At the r²SCAN level, a W substitutional on Mg (W<sub>Mg</sub>) in LiNbO3-type MgTiO<sub>3</sub> [R3c] (1/8 substitution) shows an energy of substitution of 5.0 eV.
According to SevenNet-0 (machine-learned potential), a Ge substitutional on As (Ge<sub>As</sub>) in trigonal TaNbCAs [P-3m1] (1/8 substitution) has an energy of substitution of 0.4 eV.